- 4H-silicon carbide (space group P63mc), P at the C position, 1×10²⁰ cm⁻³ defects of charge +1 on quasi-cubic C sites of the 4H lattice, mean over crystal directions, ignoring scattering by free carriers: r2SCAN + T-matrix and Boltzmann transport (remark: this method missed its lab check on dopants that give free carriers; the defect's scattering is probably a little low) LTC at room temperature with the defect modelled solely by changes in interatomic force constants 343 W/m·K
- cubic indium oxide, Be at the In position, In site with C2 symmetry, -1 charge state, Be off-center, free-carrier scattering neglected, defect concentration 1×10²⁰ cm⁻³: HSE06 (partly with r2SCAN force constants) + T-matrix and Boltzmann transport (remark: the same calculation in r2SCAN missed its lab check on dopants that give free carriers; the defect's scattering is probably a little low) LTC at room temperature with the defect modelled solely by changes in interatomic force constants 10.4 W/m·K